Computed values

| Formula | Symmetry | System | Method | Remark | Result | experiment |
|---|---|---|---|---|---|---|
| bare Ru(0001) | - | reaction Ru(tmm)(CO)3 → Ru(tmm)(CO)2* + CO* (Ru(tmm)(CO)3 = tricarbonyl(trimethylenemethane)ruthenium) at a full inhibitor layer of methanesulfonic acid (bound by MeSO3H → CH3SO3* + ½ H2; 5.7 per nm²), less one molecule per cell,, 1.57 nm² cell | rev-vdW-DF2//r2SCAN+rVV10 | not checked against measurements; a structure isn't fully relaxed; a surface atom is drawn up, over an unknown barrier; from a constrained structure, not a true saddle; the inhibitors move aside, over an unknown barrier | transition-state energy (relative to the separated reactants) 3.53 eV; activation barrier (from the adsorbed state) 4.08 eV; shift of the transition-state energy by the inhibitor (inhibited less uninhibited surface, each at its best site) 6.87 eV | - |
| cyclo[C(CF3)CHC(CF3)OSiHO]* on Cu(111) | - | - | r2SCAN+rVV10//rev-vdW-DF2 | the same calculation in rev-vdW-DF2 missed its lab check | formation energy (against HF(g), CH4(g), H2O(g), SiH4(g) and H2(g)) 8.17 eV | - |
| Mo atom inserted into amorphous Ga2O3 | - | averaged over cells with only the lowest-energy site of each counted | r2SCAN+rVV10 on r2SCAN geometries | not checked against measurements; a learned potential made the glass; charge or spin leaves the guest in some cells; a charge between them is left out, as it didn't stay on the guest | transition level above valence band (+3/0) 2.32 eV | - |
| AlMe3 adsorbed on bare Ge(100), with buckled dimers (p(2×2)) | - | coverage 0.78 per nm², reacted: split into AlC2H6 (on Ge) and CH3 (on Ge), 1 Al-C bond opened | ωB97M-V//r2SCAN+rVV10 | the same calculation in r2SCAN+rVV10 missed its lab check; counts from the monomer, though the vapour can be largely dimers; other products may be lower | reactive adsorption energy from the gas (negative if exothermic) -2.02 eV | - |
| splitting of surface-bound AlH(N(CH3)2) into surface-bound AlH and N(CH3)2 fragments on the (110) face of molybdenum | - | - | harmonic transition-state theory on RPBE//rev-vdW-DF2 | the barrier may be far too high, as the path may not begin at the reactant's lowest pose | log10 of the backward rate constant in s⁻¹ (300 °C, per site at unit coverages) 8.1 | - |
| single Zn adatom on Si(111), with one CH3 on each top Si atom | - | - | r2SCAN+rVV10 | - | distance to the nearest H atom (at its lowest site) 3.18 Å; height above the clean surface's outermost atom (at its lowest site) 2.80 Å; Bader charge (at its lowest site) 0.02 e; magnitude of its Hirshfeld spin moment (at its lowest site) 0.00 μB | - |
| gas-phase reaction Ir(acac)(chd) → Ir(acac) + chd | - | acac: acetylacetonato, chd: 1,3-cyclohexadiene | CCSD(T)//PBE0-D3(BJ) | not checked against measurements | bond dissociation enthalpy at 298 K 416.9 kJ/mol | - |
| amorphous SiO2 surface with an OH density of 4.1 nm⁻² | - | bis(cyclopentadienyl)ruthenium adsorbed on a full inhibitor layer of butylphosphonic acid (bound by BuPO3H2 + OH* → PC4H10O3* + H2O; 3.4 per nm²), 1.45 nm² periodic slab model | optB88-vdW//r2SCAN+rVV10 | not checked against measurements; one patch of a glass that a learned potential made; the slab has a lower form | molecular adsorption energy (negative if bound) -1.03 eV | - |
| splitting of adsorbed SiHOH into adsorbed SiOH and one hydrogen adatom on the silicon-terminated (10-11) plane of hexagonal MoSi2 | - | - | harmonic transition-state theory on optB88-vdW//rev-vdW-DF2 | the same calculation in rev-vdW-DF2 missed its lab check on barriers; the saddle has no imaginary mode on a rigid slab | log10 of the forward rate constant in s⁻¹ (200 °C) 11.2; log10 of the forward rate constant in s⁻¹ (300 °C) 11.7; log10 of the forward rate constant in s⁻¹ (400 °C) 12.0; log10 of the backward rate constant in s⁻¹ (300 °C, per site at unit coverages) 8.3 | - |
| Ir(111) surface reaction step IrF6(s) + Si(CH3)3(s) → IrF5(s) + SiF(CH3)3(s), with (s) denoting an adsorbed surface species | - | - | rev-vdW-DF2 | this method puts whole depositions too far uphill | reaction energy (each species adsorbed separately) -1.37 eV | - |
| an extra Na atom in amorphous Si2N2O | - | Fermi level at mid-gap | PBEsol on r2SCAN geometries | not checked against measurements; a learned potential made the glass; the guest binds to a flaw of the glass in some cells | most stable charge state 1 e | - |
| gas-phase dissociative ionization e⁻ + TiPhCl3 → TiCl3⁺ + Ph + 2 e⁻ | - | - | r2SCAN-D4//ωB97X-D3(BJ) | not checked against measurements | thermochemical threshold energy at 0 K 11.38 eV | - |
| carbon-doped oxide (SiCOH) with two CH3 for every three Si (amorphous Si27C18O45H54 model) | - | reaction Si-O + H2S → Si-SH + H-O of one molecule with one Si-O bond, one bond chosen as representative, 1.62 Å long, coordination 3 O + 1 C at the attacked Si and 2 Si at the leaving O, angle at that O 150° | r2SCAN+rVV10 | barely checked against measurements; the glass is a bond-switching model; probably about 0.2 eV too low, to judge by coupled cluster on molecules | transition-state energy (relative to the free gas and the empty glass) 1.86 eV; activation barrier (from the molecule's lowest state beside the bond) 2.21 eV | - |
| CH3CH2CH2CH3 adsorbed on Si-terminated NbSi2(10-12) | - | - | rev-vdW-DF2 | this method missed its lab check on binding energies | harmonic free energy of adsorption at 10 Pa (200 °C) 0.71 eV; harmonic free energy of adsorption at 10 Pa (300 °C) 0.93 eV; harmonic free energy of adsorption at 10 Pa (400 °C) 1.15 eV | - |
| tetragonal WSi2 | - | - | rev-vdW-DF2 | - | formation energy -0.29 eV per atom | formation enthalpy -22.4 kcal/mol (tetragonal) |
| the gas-phase reaction AlMe2Cl(OH2) → AlMe2Cl + H2O | - | - | ωB97M(2)//PBE0-D3(BJ) | this method missed its lab check | bond dissociation enthalpy at 298 K 79.3 kJ/mol | - |
| wurtzite AlN with Sc on 37.5% of the cation sites | - | stress-free, one quasi-random Al30Sc18N48 cell | r2SCAN+rVV10 | the same calculation in HSE06 missed its lab check | computed band gap (counting any defect levels) 3.68 eV | - |
| fluorinated β-Ga2O3(010), with 2.9 terminal F and 8.7 bridging F per nm² | - | - | r2SCAN+rVV10 | the surface is metastable, as it has a lower form; a thin slab's edges, which may be those of its other face | valence band maximum relative to the vacuum level -8.92 eV; conduction band minimum relative to the vacuum level -5.59 eV | - |
| glassy InGaZnO4 | - | Ga atom (bonded to 4 O; 2.74 Å from the defect) at interstitial H (charge +1; as a hydroxyl; nearest metals Ga at 2.5 Å, Zn at 2.5 Å, Zn at 2.7 Å, Ga at 2.7 Å and Ga at 2.8 Å) | LAK on r2SCAN geometries | such values missed their lab check; a learned potential made the glass; includes a lasting rearrangement of the glass | quadrupole coupling C_Q of ⁷¹Ga -16.4 MHz | - |
| splitting of a free, rearranged MoHF4⁺ ion into neutral MoF4 and a singly charged hydrogen cation | - | - | ωB97M-V//ωB97X-D3(BJ) | not checked against measurements; spin-contaminated; lacks the spin-orbit correction | dissociation energy at 0 K 5.95 eV | - |
| Lu- and Ta-codoped o-ZrO2 (Pca2₁), Lu at 6.25% and Ta at 6.25% of the cation sublattice | - | cell and ions relaxed to zero stress, single Zr28Lu2Ta2O64 SQS cell | r2SCAN+rVV10 | - | volume per cation site 33.87 Å³; mean polar displacement of the anions from their fluorite sites 0.288 Å | - |
| gas-phase dissociative ionization e⁻ + GaMe(OiPr) → GaMe + OiPr⁺ (rearranged) + 2 e⁻ | - | - | CCSD(T)//ωB97X-D3(BJ) | not checked against measurements | thermochemical threshold energy at 0 K 8.08 eV | - |
| gas-phase dissociative ionization e⁻ + Hf(NMe2)(OMe) → Hf(OMe) + NMe2⁺ + 2 e⁻ | - | - | CCSD(T)//ωB97X-D3(BJ) | not checked against measurements; a ground state's spin is unsure; the ion is taken intact, though it has a lower isomer | thermochemical threshold energy at 0 K 12.91 eV | - |
| Pd adatom on bare TiN(100) | - | unreacted with the surface | DFT (PBEsol) | the same calculation in r2SCAN+rVV10 missed its lab check | binding energy against the free atom (positive if bound) 2.82 eV | - |
| NiAl | Pm-3m | Ta migration by the vacancy mechanism, on Al's site, paired with a vacancy of Al, rich limits set by the pure elements or spontaneous vacancies, ignoring other compounds | optB86b-vdW on r2SCAN geometries | the same calculation in r2SCAN missed its lab check; an upper bound; diffusion in real samples may be far faster | activation energy of diffusion with equilibrium vacancies (Ni-rich) 2.46 eV; activation energy of diffusion with equilibrium vacancies (Al-rich) 3.52 eV | - |
| (110) surface of ZnF2 | - | reaction Zn* + F* + Zn(C2H5)2(g) → Zn(C2H5)* + ZnF(C2H5)(g) at a top Zn atom (originally bonded to 5 F), in-plane supercell area: 1.65 nm2 | RPBE//r2SCAN+rVV10 | not checked against measurements; a state may be metastable | reaction energy of the ligand's uptake 1.14 eV | - |
| ordered Hf0.5Zr0.5O2 | P-1, triclinic | phosphorus dopant on an oxygen site (P_O), at the 2i position of the ordered alloy, a site surrounded by 1 Hf, 2 Zr and 1 O atoms at 2.20 Å on average | r2SCAN with HSE06 band edges | this method missed its lab check on levels | zero phonon line (hole capture at charge -1) 3.16 eV; relaxation energy (hole capture at charge -1) 0.97 eV; mean phonon energy (hole capture at charge -1) 56 meV; lower bound on the Huang Rhys factor (hole capture at charge -1) 17.5; classical barrier to nonradiative capture (hole capture at charge -1) 1.22 eV; emission width at 300 K (hole capture at charge -1) 0.62 eV | - |
| Si2N2O with an amorphous structure | - | reaction Si-O + HCl → Si-Cl + H-O of one molecule with one Si-O bond, one bond chosen as representative, 1.64 Å long, coordination 1 O + 3 N at the attacked Si and 2 Si at the leaving O, angle at that O 126° | r2SCAN+rVV10 | a learned potential made the glass | zero-point correction to the energy of the molecule beside the bond before it reacts (relative to the free gas and the empty glass) 0.06 eV | - |
| rock-salt TiC | Fm-3m | interstitial N, in the lowest form on its migration path | r2SCAN meta-GGA | a rival form or path lies close; not checked against measurements | relaxation volume 6.3 Å³ | - |
| As + Ta system (two neutral atoms in free space) | - | unrestricted formalism, lowest electronic state obtained | scalar-relativistic CCSD(T) | unlike r2SCAN's | net number of unpaired spins (1.3 Å apart) 2; net number of unpaired spins (1.5 Å apart) 2; net number of unpaired spins (2.2 Å apart) 0.00 | - |
| bare W(110) surface versus an amorphous Si3N4 surface with 4.3 NH2 per nm² and 4.3 NH per nm² | - | initial uptake of methoxo(methyl)bis(methylcyclopentadienyl)hafnium after the inhibitor (dimethylamino)trimethylsilane (100 Pa; a full layer wherever it stays), at 10 Pa precursor | transition-state theory on r2SCAN+rVV10 (no better than guessing on published processes) | this method missed its lab check on sticking probabilities; first steps on ideal surfaces, not a film's selectivity; one patch of a glass that a learned potential made; the slab has a lower form; this approach missed its lab check on selectivity; uptake on W(110) is rough | log10 of the uptake rate on W(110) over that on Si3N4 (150 °C) -1.7; log10 of the uptake rate on W(110) over that on Si3N4 (250 °C) -1.4; log10 of the uptake rate on W(110) over that on Si3N4 (350 °C) -1.1 | - |
| one Mo-for-Si substitution 2.7 Å deep in IrSi(011) with Si termination | - | cell edges b₀ < a₀ < c₀ | BEEF-vdW on rescaled rev-vdW-DF2 geometries | the same calculation in rev-vdW-DF2 missed its lab check on pure metals; a whole plane shifted sideways, so it may depend on the slab's size | substitution energy (Mo taken from solid Mo, Si returned to solid Si) 2.07 eV | - |